DFT results

1. βI-lithium cobalt orthosilicate: r2SCAN+U piezoelectric charge coefficient d$_{33}$ along the direction of its maximum 8.2 pC/N, highest longitudinal piezoelectric stress constant 0.90 C/m², largest thin-film transverse piezoelectric coefficient e31,f 0.72 C/m², hydrostatic piezoelectric coefficient d$_h$ 0.9 pC/N, minimum principal piezoelectric strain coefficient for a field along the polar axis -4.1 pC/N, max. piezoelectric shear coefficient d$_{shear}$ 10.6 pC/N
2. Ba2Co2AlF11 in P32: r2SCAN+U piezoelectric charge coefficient d$_{33}$ along the direction of its maximum 21.8 pC/N, highest longitudinal piezoelectric stress constant 0.68 C/m², largest thin-film transverse piezoelectric coefficient e31,f 0.71 C/m², hydrostatic piezoelectric coefficient d$_h$ 7.0 pC/N, minimum principal piezoelectric strain coefficient for a field along the polar axis -7.4 pC/N, max. piezoelectric shear coefficient d$_{shear}$ 25.9 pC/N
3. NaCo2(SeO4)2(OH)·H2O in Cm, #8: r2SCAN+U piezoelectric charge coefficient d$_{33}$ along the direction of its maximum 5.14 pC/N, highest longitudinal piezoelectric stress constant 0.61 C/m², largest thin-film transverse piezoelectric coefficient e31,f 0.22 C/m², hydrostatic piezoelectric coefficient d$_h$ 4.4 pC/N, max. piezoelectric shear coefficient d$_{shear}$ 5.6 pC/N
4. Co$_3$Ge$_6$Li$_3$O$_{16}$ in P2$_1$: r2SCAN+U piezoelectric charge coefficient d$_{33}$ along the direction of its maximum 0.7 pC/N, highest longitudinal piezoelectric stress constant 0.13 C/m², largest thin-film transverse piezoelectric coefficient e31,f 0.09 C/m², hydrostatic piezoelectric coefficient d$_h$ 0.4 pC/N, minimum principal piezoelectric strain coefficient for a field along the polar axis -0.5 pC/N, max. piezoelectric shear coefficient d$_{shear}$ 1.0 pC/N
5. LiMnVF6 in P321: r2SCAN+U piezoelectric charge coefficient d$_{33}$ along the direction of its maximum 0.409 pC/N, highest longitudinal piezoelectric stress constant 0.00 C/m², largest thin-film transverse piezoelectric coefficient e31,f 0.25 C/m², hydrostatic piezoelectric coefficient d$_h$ 0.0 pC/N, max. piezoelectric shear coefficient d$_{shear}$ 5.0 pC/N
6. CrTiSbO6 in P42nm: r2SCAN+U piezoelectric charge coefficient d$_{33}$ along the direction of its maximum 1.9 pC/N, highest longitudinal piezoelectric stress constant 0.54 C/m², largest thin-film transverse piezoelectric coefficient e31,f 0.60 C/m², hydrostatic piezoelectric coefficient d$_h$ 1.6 pC/N, minimum principal piezoelectric strain coefficient for a field along the polar axis -1.3 pC/N, max. piezoelectric shear coefficient d$_{shear}$ 4.1 pC/N
7. CrO$_7$P$_2$ in P2$_1$: r2SCAN+U piezoelectric charge coefficient d$_{33}$ along the direction of its maximum 3.2 pC/N, highest longitudinal piezoelectric stress constant 0.38 C/m², largest thin-film transverse piezoelectric coefficient e31,f 0.42 C/m², hydrostatic piezoelectric coefficient d$_h$ 2.4 pC/N, minimum principal piezoelectric strain coefficient for a field along the polar axis -3.0 pC/N, max. piezoelectric shear coefficient d$_{shear}$ 7.6 pC/N
8. CdNi$_2$O$_6$Te in R3: r2SCAN+U piezoelectric charge coefficient d$_{33}$ along the direction of its maximum 4.2 pC/N, highest longitudinal piezoelectric stress constant 0.53 C/m², largest thin-film transverse piezoelectric coefficient e31,f 0.67 C/m², hydrostatic piezoelectric coefficient d$_h$ 0.9 pC/N, minimum principal piezoelectric strain coefficient for a field along the polar axis -0.83 pC/N, max. piezoelectric shear coefficient d$_{shear}$ 7.9 pC/N
9. Al$_3$Cr$_3$Li$_4$O$_{16}$Sb$_2$ in Cm: r2SCAN+U piezoelectric charge coefficient d$_{33}$ along the direction of its maximum 1.4 pC/N, highest longitudinal piezoelectric stress constant 0.30 C/m², largest thin-film transverse piezoelectric coefficient e31,f 0.35 C/m², hydrostatic piezoelectric coefficient d$_h$ 0.7 pC/N, max. piezoelectric shear coefficient d$_{shear}$ 3.1 pC/N
10. Cr$_3$MoO$_6$ in R3: r2SCAN+U piezoelectric charge coefficient d$_{33}$ along the direction of its maximum 1.3 pC/N, highest longitudinal piezoelectric stress constant 0.35 C/m², largest thin-film transverse piezoelectric coefficient e31,f 0.16 C/m², hydrostatic piezoelectric coefficient d$_h$ 0.9 pC/N, minimum principal piezoelectric strain coefficient for a field along the polar axis -0.2 pC/N, max. piezoelectric shear coefficient d$_{shear}$ 1.8 pC/N
11. MgFeCr4O8 in F-43m: r2SCAN+U piezoelectric charge coefficient d$_{33}$ along the direction of its maximum 1.1 pC/N, highest longitudinal piezoelectric stress constant 0.20 C/m², largest thin-film transverse piezoelectric coefficient e31,f 0.29 C/m², hydrostatic piezoelectric coefficient d$_h$ 0.1 pC/N, max. piezoelectric shear coefficient d$_{shear}$ 3.0 pC/N
12. LiNbO3-type FeO$_3$Sc: r2SCAN+U piezoelectric charge coefficient d$_{33}$ along the direction of its maximum 5.2 pC/N, highest longitudinal piezoelectric stress constant 1.35 C/m², largest thin-film transverse piezoelectric coefficient e31,f 0.24 C/m², hydrostatic piezoelectric coefficient d$_h$ 4.9 pC/N, minimum principal piezoelectric strain coefficient for a field along the polar axis -0.2 pC/N, max. piezoelectric shear coefficient d$_{shear}$ 5.8 pC/N
13. Cu2MnSiS4 in I-4: r2SCAN piezoelectric charge coefficient d$_{33}$ along the direction of its maximum 2.5 pC/N, highest longitudinal piezoelectric stress constant 0.18 C/m², largest thin-film transverse piezoelectric coefficient e31,f 0.22 C/m², hydrostatic piezoelectric coefficient d$_h$ 0.0 pC/N, max. piezoelectric shear coefficient d$_{shear}$ 4.7 pC/N
14. Nb$_4$O$_{12}$V in P1: r2SCAN+U piezoelectric charge coefficient d$_{33}$ along the direction of its maximum 25.8 pC/N, highest longitudinal piezoelectric stress constant 3.65 C/m², largest thin-film transverse piezoelectric coefficient e31,f 2.13 C/m², hydrostatic piezoelectric coefficient d$_h$ 14.5 pC/N, max. piezoelectric shear coefficient d$_{shear}$ 45.1 pC/N
15. Gd$_5$O$_{12}$Y$_3$ in I2$_1$2$_1$2$_1$: r2SCAN piezoelectric charge coefficient d$_{33}$ along the direction of its maximum 0.0 pC/N, highest longitudinal piezoelectric stress constant 0.00 C/m², largest thin-film transverse piezoelectric coefficient e31,f 0.00 C/m², hydrostatic piezoelectric coefficient d$_h$ 0.0 pC/N, max. piezoelectric shear coefficient d$_{shear}$ 0.1 pC/N
16. brownmillerite-type Fe$_2$O$_5$Sr$_2$ in Ima2: r2SCAN+U+rVV10 piezoelectric charge coefficient d$_{33}$ along the direction of its maximum 4.51 pC/N, highest longitudinal piezoelectric stress constant 0.54 C/m², largest thin-film transverse piezoelectric coefficient e31,f 0.76 C/m², hydrostatic piezoelectric coefficient d$_h$ 0.7 pC/N, minimum principal piezoelectric strain coefficient for a field along the polar axis -3.8 pC/N, max. piezoelectric shear coefficient d$_{shear}$ 9.0 pC/N
17. Ca$_4$MnS$_5$ in I$\bar{4}$: r2SCAN+rVV10 piezoelectric charge coefficient d$_{33}$ along the direction of its maximum 15.17 pC/N, highest longitudinal piezoelectric stress constant 0.40 C/m², largest thin-film transverse piezoelectric coefficient e31,f 0.45 C/m², hydrostatic piezoelectric coefficient d$_h$ 0.0 pC/N, max. piezoelectric shear coefficient d$_{shear}$ 28.1 pC/N
18. Al$_3$CrO$_6$ in R3: r2SCAN+U piezoelectric charge coefficient d$_{33}$ along the direction of its maximum 1.5 pC/N, highest longitudinal piezoelectric stress constant 0.51 C/m², largest thin-film transverse piezoelectric coefficient e31,f 0.31 C/m², hydrostatic piezoelectric coefficient d$_h$ 1.3 pC/N, minimum principal piezoelectric strain coefficient for a field along the polar axis 0.3 pC/N, max. piezoelectric shear coefficient d$_{shear}$ 2.6 pC/N
19. MgFeVMo3O14 in P21: r2SCAN+U piezoelectric charge coefficient d$_{33}$ along the direction of its maximum 2.8 pC/N, highest longitudinal piezoelectric stress constant 0.27 C/m², largest thin-film transverse piezoelectric coefficient e31,f 0.19 C/m², hydrostatic piezoelectric coefficient d$_h$ 0.3 pC/N, minimum principal piezoelectric strain coefficient for a field along the polar axis -2.0 pC/N, max. piezoelectric shear coefficient d$_{shear}$ 3.9 pC/N
20. Gd3AlO6 in Cmc21: r2SCAN piezoelectric charge coefficient d$_{33}$ along the direction of its maximum 2.3 pC/N, highest longitudinal piezoelectric stress constant 0.22 C/m², largest thin-film transverse piezoelectric coefficient e31,f 0.43 C/m², hydrostatic piezoelectric coefficient d$_h$ 1.1 pC/N, minimum principal piezoelectric strain coefficient for a field along the polar axis -1.32 pC/N, max. piezoelectric shear coefficient d$_{shear}$ 5.7 pC/N
21. MnS$_4$Zn$_3$ in I$\bar{4}$2m: r2SCAN piezoelectric charge coefficient d$_{33}$ along the direction of its maximum 2.0 pC/N, highest longitudinal piezoelectric stress constant 0.16 C/m², largest thin-film transverse piezoelectric coefficient e31,f 0.14 C/m², hydrostatic piezoelectric coefficient d$_h$ 0.0 pC/N, max. piezoelectric shear coefficient d$_{shear}$ 3.43 pC/N
22. Gd3ScO6 in Cmc21: r2SCAN+rVV10 piezoelectric charge coefficient d$_{33}$ along the direction of its maximum 3.88 pC/N, highest longitudinal piezoelectric stress constant 0.45 C/m², largest thin-film transverse piezoelectric coefficient e31,f 0.56 C/m², hydrostatic piezoelectric coefficient d$_h$ 0.3 pC/N, minimum principal piezoelectric strain coefficient for a field along the polar axis -1.8 pC/N, max. piezoelectric shear coefficient d$_{shear}$ 8.1 pC/N